Formula	Symmetry	System	Functional	Remark	Result
Ge2STe	Cm	-1% biaxial strain in the (100) plane	MACE-MPA-0 (machine-learned potential)	-	energy relative to the unstrained cell 1.030 meV/atom; mean in-plane stress, positive in tension -0.653 GPa
VSe2	-	two-dimensional structure	PBE	doubtful	density of states within about 0.2 eV of the Fermi level 0.517 states/eV per atom; spin polarisation near the Fermi level -11.72 %; largest spin moment on one atom 0.614 μB
vacancy-ordered double perovskite Rb2SnCl6	Fm-3m	+1.5% axial strain in the [110] direction	PBEsol	doubtful	hole mass (harmonic mean over directions) 1.466 m_e
AgHgIn6	P-6m2	-1.5% (0001) biaxial strain	PET-MAD-S 1.6 (machine-learned potential)	doubtful: it relaxed to a cell whose proportions differ from the given one's by over 8%	energy relative to the unstrained cell 1.613 meV/atom; mean in-plane stress, positive in tension -0.805 GPa